Computed values

Ti3VAl2C2 [P-3m1], B substituting for C (site 2 of 3), 8.33% B by DFT (r2SCAN) → near-Fermi-level density of states (DOS, window half-width ≈ 0.4 eV) 0.425 states/eV per atom
orthorhombic Ge3Se2S [No. 38] by hybrid DFT (HSE06) (remark: doubtful: it includes the strain energy of another functional's geometry) → mixing energy relative to GeS and GeSe in the Amm2 structure 6.556 meV/atom
tetragonal MoCo8 [No. 139], (001) surface, 3.5 Å thick by PBEsol+DMFT → maximum long-time d-shell magnetic moment in the paramagnetic phase 0.939 μB, maximum instantaneous local moment of a d shell 1.845 μB, ratio of the quasiparticle effective mass to the band mass 2.850
orthorhombic Cu3AsSe4 [No. 31], neutral Cu-on-As antisite defect, 32-site supercell, all Δμ = 0 relative to the elemental phases by hybrid DFT (HSE06) (remark: doubtful: it includes the strain energy of another functional's geometry) → energy of formation 1.54 eV
trigonal PdTl2F6 [No. 164], Pb at the Tl position, site fraction 1/6 by HSE12 → computed largest gap near EF 2.596 eV, computed HOMO-LUMO gap 0.275 eV, M_tot per cell 1 μB, maximum local spin moment 0.245 μB
orthorhombic ordered Nb2Se0.5S0.5 [No. 74] by MS-PBEl → near-Fermi-level density of states (DOS, window half-width ≈ 0.4 eV) 0.590 states/eV per atom
Zn2Al7 [P-31m], (10-10) surface, 4.2 Å film by MACE-MPA-0 (machine-learned potential) → specific surface energy 0.84 J m-2
tetragonal ordered Rb0.5Li0.5Cl [No. 129], neutral Cl self-interstitial, calculated in a cell of 32 atoms by DD-RSH-CAM → computed HOMO-LUMO gap 4.495 eV, M_tot per cell 1 μB, maximum local spin moment 0.629 μB
tetragonal Ta3Ni2 [No. 139], neutral Ta vacancy (14-fold site), calculated in a cell of 25 atoms by MS1 → near-Fermi-level density of states (DOS, window half-width ≈ 0.4 eV) 0.798 states/eV per atom
monoclinic Bi3AsSe3 [No. 11], (010) surface, 6.3 Å thick by DFT (r2SCAN) → electron affinity 4.70 eV
TaMoRh8 [Cmmm] by hybrid DFT (HSE06) → near-Fermi-level density of states (DOS, window half-width ≈ 0.4 eV) 0.705 states/eV per atom
HfTaAu [P4/nmm], (100) surface, 6.9 Å film by optB88-vdW → work function Φ 4.09 eV